First-principles data

GGA-PBEsol gives a (201) slab of Ba5Ga2 (Ibam, No. 72) a γ_surf of 0.41 J m-2.

r²SCAN+rVV10 predicts that a (0001) slab of Cs2Zr4O9 (R-3m, No. 166) has a γ_surf of 0.27 J m-2.